First-principles data

When an O atom (bonded to 2 Ga and 2 Zn at 1.90 to 2.10 Å) in amorphous Ga-Zn-O with Ga:Zn = 5:1 (sample 8, generated by quenching, no defect introduced) is calculated with r²SCAN with semicore states (remark: such values missed their lab check; a learned potential made the glass), the C_Q(¹⁷O) is 2.17 MHz.
When an O atom (bonded to 3 Ga; 2.98 Å from the defect) at an O vacancy (charge +2; the missing O was bonded to 3 Ga; nearest metals Ga at 2.0 Å, Ga at 2.5 Å, Ga at 3.1 Å, Ga at 3.5 Å and Ga at 3.5 Å) in amorphous Ga-Zn-O with Ga:Zn = 2:1 is calculated with LAK on r²SCAN geometries (remark: such values missed their lab check; a learned potential made the glass), the C_Q(¹⁷O) is 6.67 MHz.
When an O atom (bonded to 3 Ga; 2.48 Å from the defect) at an O vacancy holding one H (charge -1; as H on metal; the missing O was bonded to 1 In and 2 Ga; nearest metals Ga at 1.3 Å, Ga at 1.8 Å, In at 2.4 Å, Ga at 3.1 Å and Ga at 3.6 Å) in amorphous In-Ga-O with In:Ga = 1:5 is calculated with LAK on r²SCAN geometries (remark: such values missed their lab check; a learned potential made the glass; the structure isn't a minimum in HSE06; it may ionize in a larger cell; metals trap two of the electrons, and in HSE06 such forms are almost never as stable as charge +1), the C_Q(¹⁷O) is 5.11 MHz.
We ran HSE06 on r²SCAN geometries on an O atom (bonded to 3 Zn; 3.15 Å from the defect) at an O vacancy (charge 0; the missing O was bonded to 1 Ga and 2 Zn; nearest metals Ga at 1.5 Å, Zn at 1.6 Å, Zn at 1.8 Å, Zn at 2.9 Å and Zn at 3.8 Å) in amorphous Ga-Zn-O with Ga:Zn = 1:1 (remark: such values missed their lab check; a learned potential made the glass) and found that its C_Q(¹⁷O) is 5.63 MHz.
When an O atom (bonded to 2 In and 1 Ga; 2.80 Å from the defect) at an O vacancy (charge 0; the missing O was bonded to 2 In and 2 Ga; nearest metals Ga at 1.6 Å, In at 2.1 Å, Ga at 2.2 Å, In at 2.4 Å and Ga at 3.4 Å) in amorphous In-Ga-O with In:Ga = 2:1 is calculated with HSE06 on r²SCAN geometries (remark: such values missed their lab check; a learned potential made the glass; the structure isn't a minimum in HSE06), the C_Q(¹⁷O) is 5.64 MHz.
We ran LAK on r²SCAN geometries on an O atom (bonded to 1 In and 2 Ga; 3.68 Å from the defect) at interstitial H (charge -1; as a hydroxyl; nearest metals Ga at 2.2 Å, Ga at 2.7 Å, Ga at 2.7 Å, Ga at 2.8 Å and In at 3.0 Å) in amorphous oxide with a metal composition of In:Ga:Zn = 1:4:1 (remark: such values missed their lab check; a learned potential made the glass; metals trap two of the electrons, and in HSE06 such forms are almost never as stable as charge +1; includes a lasting rearrangement of the glass) and found that its C_Q(¹⁷O) is 4.87 MHz.